Tl₄ZrS₄ (#12), Cs_Tl center (4-fold site), 1-in-12 replacement by vdW-DF3-opt1 (remark: doubtful: it includes the strain energy of another functional's geometry) → energy of substitution -1.38 eV
Y₅ScN₆ (#12), In_Y center (site 3 of 3), 1-in-15 replacement by r²SCAN → energy of substitution 4.15 eV
In₂Al₂As₃Sb (#156), Te_Sb center, 1-in-4 replacement by N12 (remark: doubtful) → energy of substitution 0.20 eV
YBiO2I2, Te substituting for I (next to 1 Bi, 4 I, 4 O and 4 Y) in a sheet, 1 in 8 by rMS-RPBEl (remark: doubtful: it includes the strain energy of another functional's geometry) → energy of substitution 1.83 eV
HfS₃ (#11), Bi_S center (site 3 of 3), 1-in-24 replacement by LDA (remark: doubtful: it includes the strain energy of another functional's geometry) → energy of substitution 4.24 eV
Mg₆SiO₈ (#225), Au_Mg center, 1-in-12 replacement by r²SCAN → energy of substitution 8.47 eV
PdNiGe (P4/nmm), Bi substituting for Ni, 1 in 8 by r²SCAN → energy of substitution 4.87 eV
ZnIrF₆ (#148), Nb_Ir center, 1-in-4 replacement by r2SCAN+rVV10 (remark: doubtful: it includes the strain energy of another functional's geometry) → energy of substitution -9.13 eV
Zr3Ni (Cmcm), Zn substituting for Ni, 1 in 6 by LDA (remark: doubtful: it includes the strain energy of another functional's geometry) → energy of substitution 0.86 eV
CaZn (#166), Al_Zn center, 1-in-14 replacement by HSE06 → energy of substitution -0.08 eV
Ba3SiO5 (I4/mcm), Na substituting for Si, 1 in 4 by LDA (remark: doubtful: it includes the strain energy of another functional's geometry) → energy of substitution 11.37 eV
Ti₄SnSiN₂ (#187), C_N center, 1-in-8 replacement by HSE06 → energy of substitution 1.09 eV
epsilon-FeSi, Ti_Fe center, 1-in-16 replacement by r²SCAN (remark: doubtful) → energy of substitution -0.24 eV
ZrTaIr2Si2 (P21/m), Al substituting for Si (9-fold site), 1 in 8 by PBEsol → energy of substitution 1.03 eV
zinc-blende BeSe (#216), Fe_Be center, 1-in-27 replacement by PBEsol → energy of substitution 2.27 eV
Hf5Ir3 (P63/mcm), Zr substituting for Hf (8-fold site), 1 in 20 by r2SCAN+SOC (remark: doubtful: it includes the strain energy of another functional's geometry) → energy of substitution 0.12 eV
ScRhPtSn (I-4m2), Ag substituting for Rh, 1 in 8 by AM05 (remark: doubtful: it includes the strain energy of another functional's geometry) → energy of substitution 1.28 eV
Be₂Cl₃I (#8), Ga_Be center, 1-in-12 replacement by rVV10 → energy of substitution 2.04 eV
YScB₄ (#191), Ca_Y center, 1-in-9 replacement by PBEsol → energy of substitution 1.40 eV
In2Ga5P4As3 (Cm), Sn substituting for Ga (site 2 of 5), 1 in 10 by PET-MAD-S 1.6 (machine-learned potential) → energy of substitution 0.97 eV
Pb₇S₂Te₅ (#2), Sb_Pb center (next to 6 Te), 1-in-14 replacement by HSE06 (remark: doubtful) → energy of substitution 1.48 eV
CsMnF4 (P4/n), Zn substituting for Mn, 1 in 4 by r²SCAN → energy of substitution 1.93 eV
Ru₂CoCu₄Al (#160), Zn_Al center, 1-in-4 replacement by r²SCAN → energy of substitution 1.10 eV
BaAg2BiAs (P4/nmm), Rb substituting for Ba, 1 in 8 by PET-OMat-S (machine-learned potential) → energy of substitution 1.64 eV